DFT results

Task: estimate the DFT (r2SCAN) result for HfVO4 (I-4m2) (on the lattice of HfSnO4).
Answer: magnetic moment per atom 0.2 μ_B/atom

Q: What does optB88-vdW give for In₂AlP₂Sb (P-3m1) (remark: without LO-TO splitting)?
A: The highest phonon wavenumber at q = 0 (without LO–TO splitting) is 253 cm⁻¹.

Q: What does hybrid DFT (HSE06) give for Ti3Ir2NiIn2Si (Ama2)?
A: The calculated electronic band gap is 0.0 eV.

Task: estimate the DFT-LDA result for C₇H₆N₄Te₃ (P-1) (remark: doubtful: it includes the strain energy of another functional's geometry).
Answer: formation energy from the elements 0.1 eV atom⁻¹

Q: What does r²SCAN+D3(BJ) give for Re3S3SeTe2 (Cm)?
A: The average distance from the Re site to its 6 nearest neighbors is 2.531 Å.

Task: estimate the mTASK result for Hf2ZrSnS8 (P1).
Answer: calculated minimum vertical band gap 1.740 eV

Q: What does r²SCAN+D3(BJ) give for C₆H₂B₂Cl₂O₄ (P-1) (remark: doubtful)?
A: The harmonic mean of the directional hole effective masses is 2.038 mₑ.

Q: What does r²SCAN+rVV10 give for Mn₂NiO₈ (P-3) (↑↑ spin arrangement)?
A: The largest atomic spin magnetic moment is 1.454 μ_B.

Task: estimate the PET-OMat-S (machine-learned potential) result for CaAuZn₂Ge (I4mm).
Answer: lowest Γ-point phonon frequency excluding acoustic modes (imaginary reported as negative) 70.72 cm⁻¹

Task: estimate the DFT (PBEsol) result for MgCuO₂ (Cmme).
Answer: DOS near E_F (about ±0.4 eV) 0.281 states/eV per atom

Q: What does PET-OMat-S (machine-learned potential) give for Sc3CoAg2 (Cmmm) (-1.2% biaxial strain in the (001) plane)?
A: The atomic volume is 18 Å³ per atom.

Q: What does DFT (r2SCAN) give for YbPt (Pm-3m) (+2.4% biaxial strain in (111), no Poisson relaxation)?
A: The strain energy per atom is 15.97 meV atom⁻¹ and the average in-plane stress (tensile positive) is 4.741 GPa.

Q: What does RPA@PBEsol give for CoAu₂In₂ (P3m1) (remark: doubtful: it includes the strain energy of another functional's geometry)?
A: The formation energy from the elements is 0.0 eV atom⁻¹.

Task: estimate the DFT (r2SCAN) result for PdAlCl₆ (P-1) (at the lattice parameters of PdGaCl₆).
Answer: mean distance to the closest neighbouring atom 2.321 Å and average distance from the Al site to its 6 nearest neighbors 2.345 Å

Task: estimate the DFT (PBEsol) result for LuTiTaO₆ (P-31c).
Answer: calculated electronic band gap 3.2 eV

Q: What does DFT (r2SCAN) give for YPd₅Se (P4/mmm) (+1.5% strain applied along the [001] axis)?
A: The DOS near E_F (about ±0.2 eV) is 0.475 states/eV per atom, the strain energy per atom is 0.885 meV atom⁻¹ and the σ (uniaxial, tension positive) is 1.162 GPa.